First-principles data

DD-RSH-CAM run on 1T-HfS2, interstitial carbon (C_i) finished: nearest-neighbour C–S distance, charge state +4 = 1.70 Å, nearest-neighbour C–S distance, charge state +3 = 1.73 Å, nearest-neighbour C–S distance, charge state +1 = 1.57 Å, nearest-neighbour C–S distance, charge state 0 = 1.61 Å, nearest-neighbour C–S distance, charge state -1 = 1.66 Å, nearest-neighbour C–S distance, charge state -2 = 1.69 Å
LAK run on A15 Mo3Ge (Pm-3n, no. 223) (remark: not checked against measurements) finished: resistivity–mean free path product, constant-λ approximation = 9.37 ×10⁻¹⁶ Ω m²
r2SCAN on r2SCAN+rVV10 geometries run on OH-terminated bixbyite Y2O3(111) with a bridging OH density of 3.1 nm⁻², Cl atom (in Cl3Hf; bonded to Hf; accepting an H bond from O) of the adsorbed product of the step O-H* + HfCl4 → O-HfCl3* + HCl, at a coverage of 0.52/nm² (remark: the product may have lower forms) finished: ground-state Bader charge of Cl = -0.69 e, Bader charge on core-ionised Cl, counting the hole's positive charge = 0.07 e, extra electrons in the adsorbate's Bader volumes with the core hole relative to the ground state (overestimate of charge transfer) = 0.22
DFT (PBEsol) run on TiC (Fm-3m, no. 225), Si randomly substituted for Ti, c = 5.8/100 per lattice site, or 12% relative to Ti sites only finished: typical nearest-neighbor distance d(Si–Si) = 3.01 Å, typical interatomic distance from silicon to the closest titanium atom = 3.00 Å, typical interatomic distance from silicon to the closest carbon atom = 2.05 Å, typical nearest-neighbor distance d(Ti–Ti) = 3.00 Å, typical interatomic distance from titanium to the closest carbon atom = 2.13 Å, typical nearest-neighbor distance d(C–C) = 2.97 Å